{"compound": "aluminum niobate (AlNbO4)", "space_group": "P-4m2", "system": "under an applied pressure of 8 GPa", "method": "MACE-MPA-0 (machine-learned potential)", "atomic volume [Å^3/atom]": 9.8}